DFT results

| formula | space group | case | functional | volume [Å³ per atom] |
|---|---|---|---|---|
| trigonal cadmium mercury sulfide (Cd$_2$HgS$_3$) | P3m1 | +1% biaxial strain in the (0001) plane | PBEsol | 25.2 |
| orthorhombic zirconium titanium vanadium silicide (ZrTiV$_2$Si$_4$) | Pmm2 | - | PBE | 15.1 |
| tetragonal SnPbSi$_2$Ge$_4$ | I-4 | - | r²SCAN | 25.2 |
| orthorhombic indium gallium aluminum antimonide (In$_2$GaAlSb$_4$) | Pmm2 | -1% biaxial strain in the (001) plane | SevenNet-l3i5 (machine-learned potential) | 32.9 |
| cubic Ni-Pd-Sn compound Ni$_2$PdSn | Fm-3m | - | optB88-vdW | 14.4 |
| monoclinic W$_4$S$_3$Se$_5$ | Cm | - | GFN1-xTB (tight binding) | 18.1 |
| rhombohedral Co$_3$SeSn$_2$Te | R3m | - | PBEsol | 16.9 |
| LaPbAlTiO6 | P42/mmc | -1% biaxial strain in the (001) plane | PET-MAD-S 1.6 (machine-learned potential) | 11.3 |